Calculations on monoclinic Fe₂Pt₂PdNi [Cm] (+1.2% uniaxial deformation along [100]) with EAM (force field) yield an elastic strain energy of 0.504 meV/atom and a σ_uniaxial (tensile > 0) of 1.108 GPa.